Simulation summary

DFT (PBEsol) run on CuP₄, (010) film, film thickness ~7 Å finished: density of states within about 0.2 eV of the Fermi energy = 0.328 states/eV per atom
DFT (PBEsol) run on orthorhombic Cs₄Au₂AsBi (space group Amm2, No. 38), point defect Sb(Bi), site fraction 1/4 finished: ΔE_sub = -0.3 eV
r2SCAN+D3(BJ) run on rhombohedral Bi₂Sb₂S₃ (space group R3̄m, No. 166), point defect Sn(Sb), site fraction 1/8 finished: a = 4.118 angstrom, c-axis lattice parameter = 39.38 angstrom, average distance from the impurity site to the 3 nearest atoms = 2.835 angstrom, change in average atomic volume = -0.269 %
SevenNet-0 (machine-learned potential) run on monoclinic Ca₂Ir₂Al₃ (space group C2/m, No. 12), point defect V(Ca)[0], supercell size: 28 atoms, reference: pure elements finished: ΔEf = 2.3 eV
r2SCAN meta-GGA run on hexagonal SrPtZn (space group P6̄2m, No. 189) finished: density of states within about 0.2 eV of the Fermi energy = 0.257 states/eV per atom
DFT (PBEsol) run on orthorhombic Ag₄Au₄Sn (space group Imm2, No. 44) finished: compression modulus = 131 GPa
HSE06 hybrid DFT run on Li2InGaS4 (space group I-4), Sn substituting for In, 1 in 4 (remark: doubtful: it includes the strain energy of another functional's geometry) finished: ΔE_sub = 1.8 eV
HSE12 run on hexagonal niobium digermanide (space group P6₄22, No. 181) finished: theoretical bandgap = 0.0 eV [observed: band gap = 0 eV (CrSi2 type, metallic, no gap)]
r2SCAN+SOC run on tetragonal V₃B₂ (space group P4/mbm, No. 127), point defect Sn(V) (12-fold site), site fraction 1/18 finished: density of states within about 0.4 eV of the Fermi energy = 0.376 states/eV per atom
DFT (PBEsol) run on orthorhombic YZrCoNiAl (space group Pmm2, No. 25) finished: theoretical bandgap = 0.0 eV
HSE12 run on Ba4Ca5 (space group I4/mmm), Y substituting for Ba, 1 in 12 finished: density of states within about 0.4 eV of the Fermi energy = 1.099 states/eV per atom
PET-OMat-S (machine-learned potential) run on Ba2AuN2 (space group C2/c), (010) surface, 4.3 Å film finished: surface energy σ = 0.5 J/m2